Simulation summary

According to r2SCAN, SnO2 (space group P4_2/mnm) (rutile-type structure, shear on (110) along [001], other stresses relaxed) has a τ_true(γ = 1.4%) of 1.39 GPa, a τ_true(γ = 3.5%) of 3.47 GPa, a τ_true(γ = 7%) of 6.87 GPa, a τ_true(γ = 10.5%) of 10.1 GPa, a τ_true(γ = 14%) of 13.2 GPa and a τ_true(γ = 17.5%) of 15.9 GPa.
At the PBEsol on HSE06 geometries level, a vacancy of Ge next to a vacancy of O in alpha-quartz GeO2 (space group P3121) (charge +1, spin 1/2, about C1 symmetry, nucleus: Ge with 4 O at 1.74 to 1.77 Å, 1.77 Å from the atom with the most spin) (remark: the isotropic part lacks core polarization) shows a ⁷³Ge Fermi contact hyperfine interaction of 26.5 MHz and a uniaxial part (A∥ − A_iso)/2 of the Ge-73 hyperfine tensor of -0.55 MHz.
According to r2SCAN-D4//ωB97X-D3(BJ), gaseous Cu(nacnac)(CNMe) (name: (N,N'-dimethyl-2,4-pentanediiminato)(methyl isocyanide)copper) (remark: not checked against measurements) has an ionization energy without geometry relaxation of 6.11 eV and an adiabatic IP of 6.10 eV.
According to rev-vdW-DF2, the reaction NiCp(NO)* → Ni(NO)* + (Cp)* on Ni/Si-terminated NiSi(111) precovered with 5.2 Cl per nm² (slab area 1.16 × 10⁻¹⁴ cm² per cell) (remark: this method missed its lab check on clean surfaces' barriers; the saddle has no imaginary mode on a rigid slab; the surface itself rearranges; the layer rearranges into a higher form than its reference, and a lower one may exist; the search may have missed a lower arrangement of the layer; a lower path may have been missed; DFT didn't follow the whole path) has an apparent activation barrier, referenced to the gas-phase reactant of 0.21 eV.
At the r2SCAN + one-dimensional multiphonon theory with HSE06 coupling level, a Mn-for-B substitution (MnB) in BN (space group F-43m) (total magnetic moment 1 μB for q = +1 and 2 μB for q = 0, metastable configuration at q = 0) (remark: a lower electronic state was found; from an extrapolated curve; other routes probably dominate; such values missed their lab check badly, and real capture can be far faster) shows a direct non-radiative multiphonon capture cross-section for electrons at room temperature, defect initially in charge state +1 of 4.5e-24 cm².
At the HSE06 ΔSCF on r2SCAN+rVV10 geometries level, an O atom (bonded to C, and to Zr of the surface) of intact adsorbed tBuCOOH on hydroxylated monoclinic ZrO2(-111), with 4.5 bridging OH per nm² (coverage 0.75 per nm²) (remark: its lab check passed, but had no case like this; at best metastable, as a reacted form is lower) shows a binding energy E_b of the oxygen 1s level with respect to the vacuum level of the surface without adsorbates (calibrated to one measured line) of 537.15 eV and an O 1s binding energy shift relative to the substrate peak of 2.51 eV.
At the r2SCAN with HSE06 band edges level, a Be-for-Hf substitution (BeHf) in ordered Hf0.5Zr0.5O2 (space group P2_1) (ordered alloy, at the chemical-potential limit that minimizes the defect formation energy, μ_Be = -4.85 eV and μ_Hf = -9.21 eV referenced to the elements) (remark: not checked against measurements) shows a formation energy E_f of the defect with charge 0 for a Fermi level at the top of the valence band of 4.06 eV, a formation energy E_f of the defect with charge -2 for a Fermi level at the top of the valence band of 7.02 eV and a ΔH_f (E_F = E_VBM + E_g/2) of 1.31 eV.
At the DD-PBE0 level, an interstitial O2 molecule in amorphous In-Ga-Zn oxide (In:Ga:Zn = 5:1:3) (mean over sites next to voids) (remark: a learned potential made the glass; not checked against measurements, and a related check on crystals missed) shows an effective two-electron correlation energy (U_eff) of 0.53 eV.